NiSi (MnP-type), (110) twin boundary, Ru on Si site, Si-site substitution at the site of greatest compression, GB area per solute 0.68 nm²
functional: r²SCAN
remark: not checked against measurements
segregation energy from a substitutional site in bulk NiSi (negative if bound): -1.20 eV